Simulation summary

[transition-state theory on rev-vdW-DF2//r2SCAN+rVV10] amorphous Al2O3 with 7.2 OH per nm², reaction O-H* + RuCpEt(CO)2 → O-Ru(C5H5)(CO)2* + C2H6 (RuCpEt(CO)2 = dicarbonyl(cyclopentadienyl)(ethyl)ruthenium), 1.11 nm² cell, gas at 10 Pa (remark: this method missed its lab check on sticking probabilities; includes a surface proton's move; one patch of a glass that a learned potential made; the saddle may be that of another motion; the slab has a lower form; with estimated vibrations): common logarithm of the net per-site reaction rate in s⁻¹ at 150 °C, competition from other reactions ignored = -12.4, common logarithm of the net per-site reaction rate in s⁻¹ at 250 °C, competition from other reactions ignored = -10.4, common logarithm of the net per-site reaction rate in s⁻¹ at 350 °C, competition from other reactions ignored = -9.0, common logarithm of the net per-site reaction rate in s⁻¹ at 450 °C, competition from other reactions ignored = -8.0
[r2SCAN+rVV10] amorphous SiO2 with 4.1×10¹⁴ OH/cm², MoCl5 adsorbed on a full inhibitor layer of butyl(dimethylamino)dimethylsilane (bound by SiMe2(nBu)(NMe2) + H* → SiC6H15* + C2H7N; 2.1 per nm²), less one molecule per cell,, 1.45 nm² cell (remark: one patch of a glass that a learned potential made; the slab has a lower form): shortest Cl–H distance between the molecule and the surface (Cl in the molecule, H in the surface) = 2.32 Å, Mo height of the precursor above the pristine layer's top heavy atom = -2.5 Å, Bader net charge of the adsorbate = 0.01 e
[optB88-vdW//rev-vdW-DF2] reaction Ru(acac)2(CO)2(g) + 6 Al(CH3CH(CH2)CH3)3(g) → RuAl6(s) + 2 CH3CCC(CH3)O(g) + 7 CH3CH(CH3)CH3(g) + 11 CH3C(CH2)CH3(g) + 2 CO(g) + H2(g) + 2 H2O(g), acac: acetylacetonate (remark: this method missed its lab check, putting depositions too far uphill): reaction energy (electronic) = 7.61 eV, Δ_rG at 200 °C, p_i = 1 bar for every gas = -7.00 eV, Δ_rG at 300 °C, p_i = 1 bar for every gas = -9.80 eV, Δ_rG at 400 °C, p_i = 1 bar for every gas = -12.57 eV
[ωB97M-V//ωB97X-D3(BJ)] gaseous Ru(PF3)2, name: bis(trifluorophosphine)ruthenium (remark: a ground state's spin is unsure): Ru 4d character of the vertically ionized orbital = 51 %, P 3s character of the vertically ionized orbital = 18 %, P 3p character of the vertically ionized orbital = 16 %, F 2p character of the vertically ionized orbital = 7 %, fraction of the orbital vacated by vertical ionization not spanned by the occupied free-atom shells = 7 %, rms radius of the orbital vacated by ionization without geometry relaxation = 1.8 Å